Calculated properties

Task: estimate the r²SCAN result for a (0001)-oriented surface of rhombohedral CaAu3Al7 (#167) (outermost layer Ca, subsurface 3 Al and, on the other side, outermost layer 3 Al, subsurface Au3Al).
Answer: mean surface energy 1.39 J/m² and mean tensile surface stress averaged over directions 0.3 N/m

Q: What does HSE06 give for a Zn–vacancy defect pair (Zn_Al–V_O) in alpha-aluminum(III) oxide (#167)?
A: The binding energy (positive if they attract) (Zn_Al(0) + v_O(+2) → Zn_Al–v_O(+2)) is 0.80 eV, the binding energy (positive if they attract) (Zn_Al(-1) + v_O(+2) → Zn_Al–v_O(+1)) is 1.57 eV, the binding energy (positive if they attract) (Zn_Al(-1) + v_O(+1) → Zn_Al–v_O(0)) is 1.24 eV and the binding energy (positive if they attract) (Zn_Al(-1) + v_O(0) → Zn_Al–v_O(-1)) is 1.32 eV.